{"formula": "non-crystalline InGaZnO4", "case": "O atom (bonded to 1 Ga and 2 Zn; 1.81 Å from the defect) at interstitial H (charge +1; as a hydroxyl; nearest metals Zn at 2.3 Å, Zn at 2.6 Å, Zn at 2.6 Å, Zn at 2.7 Å and Ga at 2.8 Å)", "xc": "r2SCAN", "remark": "such values missed their lab check; a learned potential made the glass; the sign means little, as η is near 1", "¹⁷O QCC (C_Q) [MHz]": -5.08, "electric field gradient asymmetry parameter": 0.96}